First-principles data

[DFT-LDA] AlGa2Sb3 in I-4m2: computed minimum vertical band gap = 0.476 eV
[MACE-MPA-0 (machine-learned potential)] Li2RbSb in Fm-3m (remark: without LO-TO splitting): highest optical phonon frequency at Γ = 222 cm-1
[GGA-PBEsol] Pb3Ba in Pm-3m (remark: without LO-TO splitting): highest optical phonon frequency at Γ = 114 cm-1
[rSCAN] B2 cobalt monosilicide: N(E) within ~0.2 eV of E_F = 0.364 states/eV per atom, degree of spin polarisation around E_F = -46.86 %, maximum site-projected spin moment = 0.937 μ_B
[GGA-PBE] TiHf3Si8 in C222: mean atomic volume = 15.7 A^3/atom
[GGA-PBE] SnPd3 in P-6m2, +1.2% equibiaxial strain in (0001): computed bandgap = 0.00 eV
[GGA-PBEsol] Pt4Ni4Ge3Si5 in Pm, +2.4% uniaxial strain along [010]: mean atomic volume = 13.9 A^3/atom
[GGA-PBEsol] InTe, sheet, +0.5% biaxial strain in its plane: electron band mass = 0.14 mₑ
[MACE-MPA-0 (machine-learned potential)] Nb4Zr2C3N3 in P3m1: mean atomic volume = 11.5 A^3/atom
[PBEsol+D3(BJ)] SnGeO4 in Cmmm, -2% equibiaxial strain in (001): computed minimum vertical band gap = 0.710 eV
[r²SCAN] AlBNSb in Pmm2: N(E) within ~0.2 eV of E_F = 0.234 states/eV per atom, average v_F = 7.430 10⁵ m/s
[GGA-PBEsol] NbTaAsP in Imm2, -0.8% equibiaxial strain in (100): computed bandgap = 0.00 eV